Computed values

| compound | space group | system | functional | density of states within about 0.4 eV of the Fermi level [states/eV per atom] |
|---|---|---|---|---|
| W3RhB3 | Cmcm | neutral missing W atom (4-fold site), calculated in a cell of 42 atoms | HISS | 0.297 |
| ordered Zr1.5Ti1.5CN2 | Pmm2 | - | HSE06 | 0.255 |